DFT results

AgCrTeF2 in P4/mmm, spins up-up-down by WC => net spin moment 0.23 μB per atom
CuFeBr2I2 in P1, +2% biaxial strain in the (001) plane by HSE => net spin moment 0.00 μB per atom
CoRhCl6 in R-3, at 3 GPa by GGA-PBEsol => net spin moment 0.00 μB per atom
trigonal Cs2LiMnI6 in P-3m1 by r²SCAN => net spin moment 0.40 μB per atom
Ca2NiN2 in I4/mmm by HSE => net spin moment 0.00 μB per atom
orthorhombic Fe7Ni in Pmmm, -2.25% biaxial strain in the (001) plane, other dimensions held by r²SCAN => net spin moment 2.43 μB per atom
hexagonal PdCo3 in P-6m2 by DFT-LDA => net spin moment 1.32 μB per atom
tetragonal FeCo3Zn4 in P4/mmm, on the lattice of FeCo3Al4 by r²SCAN => net spin moment 0.73 μB per atom
monoclinic TaMnSe5 in P21/m, spins alternating (010) planes by r2SCAN+rVV10 => net spin moment 0.00 μB per atom
tetragonal MnFeHfGa2 in I-4m2 by r²SCAN => net spin moment 0.99 μB per atom
ZrFePb2O6 in Fm-3m, on the lattice of TiFePb2O6 by TM => net spin moment 0.20 μB per atom
tetragonal FeCo8 in I4/mmm, -1% uniaxial strain along [110] by HSE => net spin moment 1.98 μB per atom
rutile VO2, -2.25% uniaxial strain along [110], other dimensions held by MN15-L => net spin moment 0.33 μB per atom
hexagonal NbMnAl in P63/mmc, spins ferromagnetic by GGA-PBEsol => net spin moment 0.66 μB per atom
Fe3Pd3Mn2 in Pmmm, +1.6% biaxial strain in the (001) plane by mBEEF (remark: not the ground state) => net spin moment 2.30 μB per atom
orthorhombic Ca2VO4 in Pbam, spins alternating (010) planes by BLYP => net spin moment 0.00 μB per atom
monoclinic Ni2AgCu5 in C2/m, +3% uniaxial strain along [001] by GGA-PBEsol => net spin moment 0.00 μB per atom
tetragonal TaRuCoGa in P-42m by HSE => net spin moment 0.26 μB per atom
cubic CsMnI3 in Pm-3m by GGA-PBEsol => net spin moment 0.00 μB per atom
hexagonal PtNi7 in P-6m2 by MS-B86bl => net spin moment 0.65 μB per atom
triclinic FeMn3Pt3 in P1 by DFT-LDA => net spin moment 0.00 μB per atom
Mn2CoInN in P4/mmm, -1% biaxial strain in the (001) plane by HSE => net spin moment 1.54 μB per atom
orthorhombic NbFeIrNi in Pmmm by TPSS => net spin moment 0.42 μB per atom
Mn2W5 in C2/m by DFT-LDA => net spin moment 0.30 μB per atom